First-principles data

| crystal | case | theory | remark | result |
|---|---|---|---|---|
| substitutional nitrogen impurity (N_O) in amorphous In-Ga-Zn-O of composition In:Ga:Zn = 1:4:1 | on O site, pre-defect bond distances to Ga/Zn/In = 1.91/1.92/2.44 Å | HSE06 (relaxed in HSE06) | a learned potential made the glass; not checked against measurements, and a related check on crystals missed; one site in one model | transition level ε(0/+) measured down from the CBM 1.03 eV; transition level ε(-/0) measured down from the CBM 1.12 eV; transition level ε(-/+) measured from the VBM 2.09 eV; transition level ε(0/+) measured from the VBM 2.14 eV; transition level ε(-/0) measured from the VBM 2.05 eV |
| interstitial H in amorphous In-Ga-Zn oxide (In:Ga:Zn = 1:3:2) | 168-atom sample no. 4 | r2SCAN | a learned potential made the glass; not checked against measurements; the RPA puts such levels lower in energy | (+1/-1) transition level below the conduction band minimum (most stable site for each charge state, hydride only for charge -1) -0.82 eV; EC − ε(+1/-1) with each charge state at its lowest-energy site -0.48 eV |
| single F-for-O substitution in a low-density model of amorphous InGaZnO₄ at 5.24 g/cm³ | averaged over sites | HSE06 | a learned potential made the glass; not checked against measurements; some of its traps are shallow in r2SCAN, and may ionise in a larger cell | transition level ε(-/+) measured down from the CBM -0.45 eV |
| substitutional nitrogen impurity (N_O) in amorphous In-Ga-Zn-O of composition In:Ga:Zn = 1:2:1 | at an O site originally bonded to Ga at 1.84 Å, Zn at 1.88 Å, Ga at 1.88 Å | HISS | a learned potential made the glass; not checked against measurements, and a related check on crystals missed; a single hole may be bound too weakly; one site in one model; may include the glass's own relaxation | transition level ε(0/+) measured down from the CBM 0.77 eV; transition level ε(-/0) measured down from the CBM 1.07 eV; transition level ε(0/+) measured from the VBM 3.06 eV; transition level ε(-/0) measured from the VBM 2.75 eV |
| substitutional nitrogen impurity (N_O) in amorphous In-Ga-Zn-O of composition In:Ga:Zn = 2:3:1 | O site, d(Ga–O) = 1.83, 1.87 Å and d(In–O) = 2.16 Å in the defect-free cell | DD-PBE0 | a learned potential made the glass; not checked against measurements, and a related check on crystals missed; one site in one model | transition level ε(-/+) measured down from the CBM 1.58 eV; transition level ε(-/+) measured from the VBM 1.97 eV |
| substitutional nitrogen impurity (N_O) in amorphous In-Ga-Zn-O of composition In:Ga:Zn = 1:1:4 | O site, d(Ga–O) = 1.85, 1.85 Å and d(Zn–O) = 1.92 Å in the defect-free cell | r2SCAN | a learned potential made the glass; not checked against measurements, and a related check on crystals missed; a single hole may be bound too weakly; one site in one model | transition level ε(0/+) measured down from the CBM 1.00 eV; transition level ε(-/0) measured down from the CBM 0.54 eV; transition level ε(0/+) measured from the VBM 0.20 eV; transition level ε(-/0) measured from the VBM 0.66 eV |
| H at an interstitial site in amorphous In-Ga-Zn oxide (In:Ga:Zn = 5:1:3 at. ratio) | sample-averaged value | HISS | a learned potential made the glass; not checked against measurements | (+1/-1) transition level below the conduction band minimum (most stable site for each charge state, hydride only for charge -1) -0.83 eV |
| substitutional fluorine impurity (F_O) in amorphous In-Ga-Zn-O of composition In:Ga:Zn = 3:1:2 | on a fourfold-coordinated O site with In neighbors at 2.10, 2.18, 2.21 and 2.27 Å in the defect-free host | HSE06 (relaxed in HSE06) | a learned potential made the glass; not checked against measurements; one site in one model; includes a lasting rearrangement of the glass | transition level ε(-/+) measured down from the CBM -1.30 eV |
| H_i in a-Ga-Zn-O (Ga:Zn = 2:1) | number of atoms: 168, sample index: 5 | DD-PBE0 | a learned potential made the glass; not checked against measurements | (+1/-1) transition level below the conduction band minimum (most stable site for each charge state, hydride only for charge -1) 0.82 eV; EC − ε(+1/-1) with each charge state at its lowest-energy site 0.82 eV |
| N on O's site in amorphous In-Zn oxide (In:Zn = 1:3) | at an O site originally bonded to Zn at 1.96 Å, Zn at 1.96 Å, Zn at 2.00 Å, Zn at 2.05 Å | r2SCAN | a learned potential made the glass; not checked against measurements, and a related check on crystals missed; the RPA puts such levels lower in energy; one site in one model | transition level ε(-/+) measured down from the CBM 0.80 eV |
| substitutional fluorine impurity (F_O) in amorphous In-Ga-Zn-O of composition In:Ga:Zn = 4:2:3 | O site with bonds of 1.82 Å to Ga, 1.97 and 2.02 Å to Zn and 2.26 Å to In before substitution | HISS | a learned potential made the glass; not checked against measurements; one site in one model | transition level ε(-/+) measured down from the CBM -0.68 eV |
| an O vacancy in amorphous Ga-Zn oxide (Ga:Zn = 1:1) | 162-atom sample no. 3 | HISS | a learned potential made the glass; not checked against measurements | EC − ε(+2/0) with each charge state at its lowest-energy site 0.52 eV |